First-principles data

Crystal  System  Method  Remark  Result
TiO2:Te (rutile, 1 Te_Ti in 8 f.u.)  stress-free, space group Cm, the ideal rutile cell's axes a ≤ b, single domain at 0 K and fixed strain  r2SCAN+rVV10 with PBEsol's Born charges and ε∞  this method missed its lab check; a very soft mode makes the permittivity uncertain along one axis; functionals disagree over twofold along one direction; functionals disagree on whether it's polar; the cell is polar, so this may be a frozen ferroelectric's response; undoped rutile TiO2 comes out much too soft  average total (electronic + ionic) dielectric constant 444; static dielectric constant ε_0 in the a direction 182; static dielectric constant along b 182; static dielectric constant along c 970
polar orthorhombic (Pca21) Hf0.5Zr0.5O2 with Sc on 6.25% of the cation sites and compensating vacancies on 1.56% of the O sites  (001) epitaxial film, +2% biaxial strain, alloy modeled by one Hf15Zr15Sc2O63 SQS  r2SCAN meta-GGA  not checked against measurements  average low-frequency dielectric constant at constant strain 25.9; static relative permittivity ε_r along the film normal at constant strain 27.0; orientationally averaged ε_∞ 4.81; ε_a at fixed strain (static, long axis) 21.4; constant-strain static dielectric constant, b-axis component 29.1; ε_33^S (static, polar axis c) 27.0
P21/c monoclinic HfO2 doped with Si on 6.25% of cation sites, dopants filling adjacent cation planes in turn, planes normal to b of the polar phase  fully relaxed Hf30Si2O64 supercell  DFT-LDA  -  average low-frequency dielectric constant at constant strain 17.0; lowest eigenvalue of the clamped static dielectric tensor 14.3; second-largest principal static permittivity at constant strain 17.3; maximum principal static dielectric constant, strain-clamped 19.5
Mg-doped polar orthorhombic (Pca2_1) Hf0.5Zr0.5O2 with Mg on 3.12% of cation sites, compensating vacancies on 1.56% and uncompensated vacancies on 3.12% of the O sites  fully relaxed Zr16Hf15MgO61 supercell, one special quasi-random structure  r2SCAN meta-GGA  not checked against measurements  average low-frequency dielectric constant at constant strain 24.7; orientationally averaged ε_∞ 5.14; ε_a at fixed strain (static, long axis) 21.0; constant-strain static dielectric constant, b-axis component 26.3; ε_33^S (static, polar axis c) 26.9
polar orthorhombic (Pca21) HfO2 with Mg on 6.25% of the cation sites and compensating vacancies on 3.12% of the O sites  fully relaxed Hf30Mg2O62 supercell, one special quasi-random structure  HSE06 hybrid DFT  -  average low-frequency dielectric constant at constant strain 20.4; ε_a at fixed strain (static, long axis) 18.0; constant-strain static dielectric constant, b-axis component 21.2; ε_33^S (static, polar axis c) 22.0
anatase-phase TiO2 with 2 In substituted for Ti and 1 O atom removed in a cell of 12 formula units  lowest-energy config. found, stress = 0, SG P1, ideal anatase axes, a ≤ b, single domain, const. strain, T = 0 K  r2SCAN+rVV10 with PBEsol's Born charges and ε∞  this method missed its lab check  average total (electronic + ionic) dielectric constant 34.9; static dielectric constant ε_0 in the a direction 39.0; static dielectric constant along b 44.3; static dielectric constant along c 21.4
titanium-doped Hf0.5Zr0.5O2, monoclinic P21/c polymorph, 6.25% cation-site doping  fully relaxed Hf15Zr15Ti2O64 supercell, one special quasi-random structure  GGA-PBEsol  -  average low-frequency dielectric constant at constant strain 20.6; lowest eigenvalue of the clamped static dielectric tensor 16.5; second-largest principal static permittivity at constant strain 21.4; maximum principal static dielectric constant, strain-clamped 23.8
(Sc, W) co-doped monoclinic Hf0.5Zr0.5O2 (P21/c) with 6.25% Sc and 3.12% W on the cation sites  fully relaxed Zr15Hf14Sc2WO64 supercell, one special quasi-random structure  GGA-PBEsol  -  average low-frequency dielectric constant at constant strain 20.0; lowest eigenvalue of the clamped static dielectric tensor 16.2; second-largest principal static permittivity at constant strain 20.7; maximum principal static dielectric constant, strain-clamped 22.9
polar orthorhombic (Pca21) Hf0.5Zr0.5O2 with Mg on 3.12% of the cation sites and compensating vacancies on 1.56% of the O sites  (001) epitaxial film, -2% biaxial strain, alloy modeled by one Zr16Hf15MgO63 SQS  DFT-LDA  not checked against measurements  average low-frequency dielectric constant at constant strain 21.9; static relative permittivity ε_r along the film normal at constant strain 24.2; orientationally averaged ε_∞ 5.27; ε_a at fixed strain (static, long axis) 18.8; constant-strain static dielectric constant, b-axis component 22.7; ε_33^S (static, polar axis c) 24.2
(La,Ga):ZrO2, tetragonal P42/nmc, 3.12% La plus 3.12% Ga cation-site substitution with compensating vacancies on 1.56% of O sites  fully relaxed Zr30LaGaO63 supercell, one special quasi-random structure  DFT-LDA  the same calculation in r2SCAN+rVV10 missed its lab check  average low-frequency dielectric constant at constant strain 34.0; lowest eigenvalue of the clamped static dielectric tensor 29.3; second-largest principal static permittivity at constant strain 31.2; maximum principal static dielectric constant, strain-clamped 41.5
polar orthorhombic (Pca21) HfO2 with Ba on 3.12% of the cation sites and compensating vacancies on 1.56% of the O sites  (111) epitaxial film, -1% biaxial strain, alloy modeled by one Hf31BaO63 SQS  r2SCAN meta-GGA  not checked against measurements  average low-frequency dielectric constant at constant strain 21.3; static relative permittivity ε_r along the film normal at constant strain 22.3; orientationally averaged ε_∞ 4.69; ε_a at fixed strain (static, long axis) 19.2; constant-strain static dielectric constant, b-axis component 22.3; ε_33^S (static, polar axis c) 22.3
SrTiO3 crystallized in a perovskite lattice  (001) film at +1% biaxial strain, space group Ima2, pseudocubic axes a ≤ b, single domain at 0 K and fixed strain  r2SCAN+rVV10 with PBEsol's Born charges and ε∞  this method missed its lab check; the cell is polar, so this may be a frozen ferroelectric's response; omits the quantum motion that keeps real SrTiO3 non-polar  average total (electronic + ionic) dielectric constant 157; out-of-plane static dielectric constant 204; static dielectric constant ε_0 in the a direction 134; static dielectric constant along b 134; static dielectric constant along c 204